| crystal | system | functional | ionization energy [eV] |
|---|---|---|---|
| Sc2Se3 | freestanding sheet, two monolayers in the same orientation, selenium above scandium | r2SCAN+D3(BJ) | 6.65 |
| Mn2Ga2Se5 | sheet, two layers, parallel, Se over a deeper Se | HSE06 | 4.53 |